{"formula": "LuAs2O4Cl", "sg": "P4/mmm, No. 123", "xc": "PBEsol", "lowest optical phonon at the zone centre (negative if imaginary) [cm⁻¹]": -164.0}
{"formula": "K2AuAgS2", "sg": "C2/m, No. 12", "xc": "PBEsol", "lowest optical phonon at the zone centre (negative if imaginary) [cm⁻¹]": 22.49, "mean electronic relative permittivity": 4.857, "long-wavelength refractive index (mean over directions)": 2.204}
{"formula": "Al2NP", "sg": "P3m1", "case": "+1.6% biaxial strain in the (11-20) plane", "xc": "r²SCAN", "lowest optical phonon at the zone centre (negative if imaginary) [cm⁻¹]": 161.6}
{"formula": "Zr2PdH2", "sg": "I4/mmm, No. 139", "xc": "PBEsol", "lowest optical phonon at the zone centre (negative if imaginary) [cm⁻¹]": 128.0, "resistivity from phonons at 300 K (in the basal plane) [μΩ cm]": 32.69, "resistivity from phonons at 300 K (along c) [μΩ cm]": 37.14, "electron-phonon coupling constant λ": 0.653, "electrons' mean free path at 300 K [nm]": 3.062}
{"formula": "Ni2Te", "sg": "Cmcm", "xc": "LDA", "lowest optical phonon at the zone centre (negative if imaginary) [cm⁻¹]": 81.98}
{"formula": "Ti5Al2", "sg": "C2/m, No. 12", "case": "pressurized to 3 GPa", "xc": "EAM (force field)", "remark": "doubtful: it relaxed to a cell whose proportions differ from the given one's by over 8%", "lowest optical phonon at the zone centre (negative if imaginary) [cm⁻¹]": 151.5}
{"formula": "Pd6Au2CdAg3", "sg": "I4mm", "xc": "r²SCAN", "lowest optical phonon at the zone centre (negative if imaginary) [cm⁻¹]": 61.73}
{"formula": "Fe7Pt", "sg": "Im-3m, No. 229", "xc": "r²SCAN", "lowest optical phonon at the zone centre (negative if imaginary) [cm⁻¹]": 132.3}